Calculated properties

With WC, we obtain for a chlorine dopant on a tellurium site (site 2 of 2) in In3Y2LaTe6 in C2/m, no. 12 (1/18 substitution) (remark: doubtful: it includes the strain energy of another functional's geometry) a substitution energy of -0.61 eV.
Calculations on the (110) face of Al2InTi3 in P4/mmm, no. 123 (8.1 Å thin film) with HSE06 yield a density of states within about 0.2 eV of the Fermi level of 0.723 states/eV per atom.
Calculations on ThSi2-type YSi2 with HSE06 yield a density of states within about 0.4 eV of the Fermi level of 0.357 states/eV per atom.
With SevenNet-0+D3(BJ) (machine-learned potential), we obtain for a neutral F vacancy (site 4 of 6) in Ag3SbF12 in P-1 (32-atom cell, from the pure elements) a formation energy of 1.43 eV.